The (001) facet of Fe₂Co₃ [I4/mmm] (slab thickness = 7.1 Å) was studied in DFT-PBE (remark: doubtful), where its density of states within about 0.2 eV of the Fermi energy equals 0.697 states/eV per atom.

The (100) surface of Ru2NiAl3 [Cmmm] (8.2 Å film) was studied in DFT-PBEsol, where its density of states within about 0.2 eV of the Fermi energy equals 0.652 states/eV per atom.

Mn₂Fe₂Co [C2/m] was studied in DFT-PBEsol, where its density of states within about 0.2 eV of the Fermi energy equals 1.368 states/eV per atom, its spin polarization around the Fermi energy equals 15.22 % and its largest single-site spin moment (m_max) equals 2.189 Bohr magnetons.

The (001) surface of rock-salt TiN [Fm-3m] (14.9 Å film) was studied in rev-vdW-DF2, where its density of states within about 0.2 eV of the Fermi energy equals 0.467 states/eV per atom.

Within DFT (LDA), a (001) film of HfTa2Ge2Si4 (about 13 Å thick (on the ordered crystal's own axes), with Ti for the outermost Si) is found to have a density of states within about 0.2 eV of the Fermi energy of 0.968 states/eV per atom.

The (112̄0) facet of TiNiSi₄ [R3̄m] (slab thickness = 3.6 Å) was studied in vdW-DF-cx, where its density of states within about 0.2 eV of the Fermi energy equals 0.482 states/eV per atom.

Within WC, a (0001) film of Zn (zinc) (around 7 Å in thickness) is found to have a density of states within about 0.2 eV of the Fermi energy of 0.202 states/eV per atom.

Within DFT (LDA), the (112̄0) facet of Ti₂CN [R3̄m] (slab thickness = 4.5 Å) (remark: doubtful: the k-mesh, or the interpolation on it, may be too coarse) is found to have a density of states within about 0.2 eV of the Fermi energy of 0.457 states/eV per atom.

PtNi₂ [P2₁/m] was studied in DFT-r2SCAN, where its density of states within about 0.2 eV of the Fermi energy equals 0.847 states/eV per atom, its spin polarization around the Fermi energy equals -63.84 % and its largest single-site spin moment (m_max) equals 0.951 Bohr magnetons.

Within DFT-PBEsol, the (101) facet of ThCr2Si2-type LaCo₂P₂ (slab thickness = 3.5 Å) is found to have a density of states within about 0.2 eV of the Fermi energy of 0.919 states/eV per atom, a spin polarization around the Fermi energy of -40.66 % and a largest single-site spin moment (m_max) of 0.371 Bohr magnetons.

Within DFT-PBE, the (100) facet of HfNb₂C₃ [C2/m] (slab thickness = 9.6 Å) (remark: doubtful) is found to have a density of states within about 0.2 eV of the Fermi energy of 0.414 states/eV per atom.

Within r2SCAN+rVV10, the (112̄0) facet of MoSiC₂ [P3m1] (slab thickness = 7.7 Å) is found to have a density of states within about 0.2 eV of the Fermi energy of 0.455 states/eV per atom.

InBP₂ [R3m] was studied in vdW-DF-cx, where its density of states within about 0.2 eV of the Fermi energy equals 0.073 states/eV per atom.

The (010) facet of W₃Mo₂ [Fmmm] (slab thickness = 6.7 Å) was studied in DFT-PBEsol, where its density of states within about 0.2 eV of the Fermi energy equals 0.877 states/eV per atom.

The (100) surface of PtPdSi [I-4m2] (8.1 Å film) was studied in DFT-PBEsol, where its density of states within about 0.2 eV of the Fermi energy equals 0.425 states/eV per atom.

PtTe [R-3m] was studied in LDA (VWN)+SOC, where its density of states within about 0.2 eV of the Fermi energy equals 0.488 states/eV per atom and its mean Fermi velocity ⟨vF⟩ equals 7.667 10⁵ m/s.